Simulation summary

crystal & space group & functional & energy of formation [eV per atom] \\
\hline
SnIn$_3$Ag$_4$ & Pmm2 & r2SCAN meta-GGA & 0.02 \\
Rb2PbHgI6 & P1 & r2SCAN+rVV10 & -0.97 \\
NbNi14Ge & P4/mmm & r2SCAN meta-GGA & -0.08 \\
InRu$_6$La$_{12}$ & Im$\bar{3}$ & r2SCAN meta-GGA & -0.29 \\
MnCu$_2$BaCl$_8$ & C2/m & r2SCAN+U+rVV10 & -1.43 \\
LaCaPH$_2$ & Cmcm & r2SCAN meta-GGA & -1.08 \\
Sn$_4$CuPt$_3$La$_2$ & P$\bar{4}$m2 & r2SCAN meta-GGA & -0.88 \\
Re$_2$InTlO$_8$ & P$\bar{3}$m1 & r2SCAN meta-GGA & -1.57 \\
C$_4$H$_6$LiN$_3$O$_6$ & P$\bar{1}$ & r2SCAN+rVV10 & -0.84 \\
SnRbCsSe$_3$ & C2/m & r2SCAN+rVV10 & -1.09 \\
AgMoO$_{6}$Ti & P1 & r2SCAN meta-GGA & -2.01 \\
WCo2Ru & P4/mmm & r2SCAN meta-GGA & 0.10 \\
Au$_4$Mg$_3$Ca & P4/mmm & r2SCAN meta-GGA & -0.63 \\
RhKF$_4$ & C2/c & r2SCAN meta-GGA & -2.27 \\
BaSrPbO4 & Cmcm & r2SCAN meta-GGA & -2.19 \\
SnCu$_3$Br$_2$F$_6$ & C2/m & r2SCAN+U & -1.70 \\
CuK$_2$P$_4$O$_{12}$ & Cc & r2SCAN+U & -2.33 \\
Au$_4$BaSb$_4$ & P4$_2$/n & r2SCAN+rVV10 & -0.28 \\
AuEuSrSb & F$\bar{4}$3m & r2SCAN+rVV10 & -1.05 \\
ZrNbRu2 & P4/mmm & r2SCAN meta-GGA & -0.46 \\
Sr3MnRuO7 & I4mm & r2SCAN+U & -2.49 \\
PuSr$_2$Li$_2$N$_4$ & C2/m & r2SCAN meta-GGA & -0.87 \\
MnAg$_2$Na$_2$Cl$_6$ & C2/m & r2SCAN+U+rVV10 & -1.41 \\
Pt$_6$PdNi$_2$Ca$_3$ & R$\bar{3}$m & r2SCAN meta-GGA & -0.74 \\
MnBiF$_5$ & C2/c & r2SCAN+U & -2.71 \\
CoLi$_4$GeO$_6$ & C2 & r2SCAN+U & -1.95 \\
Nb2PdPt & Cmmm & r2SCAN meta-GGA & -0.51 \\
IrMoNb$_6$ & Amm2 & r2SCAN meta-GGA & -0.26 \\
Sn$_2$Ni$_4$Mg$_3$ & P$\bar{3}$m1 & r2SCAN meta-GGA & -0.19 \\
Al$_2$Ti$_6$P & P$\bar{6}$2m & r2SCAN meta-GGA & -0.61 \\
SnAuAgSe$_4$ & Imma & r2SCAN+rVV10 & -0.17 \\
C$_2$H$_6$BaN$_8$O$_4$ & C2/c & r2SCAN+rVV10 & -0.67 \\